## ScOCl (Pmmn)
HSE06+D3 results
theoretical bandgap energy: 6.03 eV

## MgLaNO (Pca21)
HSE06 results
theoretical bandgap energy: 2.54 eV

## Nb2Si (No. 140)
PBEsol+DMFT results
theoretical bandgap energy: 0.00 eV

## Ti2CuAl4 (R3m), (11-20) surface, 5.6 Å film
PBEsol results
theoretical bandgap energy: 0.00 eV

## Ti2MnTe6 (No. 12), isolated sheet, thickness 1 layer
HSE06 results
theoretical bandgap energy: 0.00 eV

## In4GaP4As (No. 44)
HSE06 results
theoretical bandgap energy: 1.32 eV

## KNa2P, film, in (110) orientation,, ca. 8 Å thick, in the ordered crystal's own setting
HSE12 results
theoretical bandgap energy: 0.80 eV

## Ca4AgCuN2 (No. 38)
r2SCAN+D3(BJ) results
theoretical bandgap energy: 0.00 eV

## SrCaMg4Al4N8 (No. 1)
HSE06 results
theoretical bandgap energy: 3.59 eV

## (010) HfRhAs surface (No. 62), 7.8 Å thin film
r2SCAN results
theoretical bandgap energy: 0.00 eV

## Sr2AgCuBiAs (Cm)
PBEsol results
theoretical bandgap energy: 0.00 eV

## VNi5 (Cmmm), (100) surface, 3.5 Å film
HSE06 results
theoretical bandgap energy: 0.00 eV

## CaLa2Au6 (P6/mmm)
vdW-DF2 results
theoretical bandgap energy: 0.00 eV

## CuAuAg7 (No. 149)
HSE06 results
theoretical bandgap energy: 0.00 eV

## ScZrIrCo (No. 216)
PBEsol+DMFT results
theoretical bandgap energy: 0.00 eV

## (100) Zr3TaN2 surface (No. 63), 11.4 Å thin film
HISS results
theoretical bandgap energy: 0.00 eV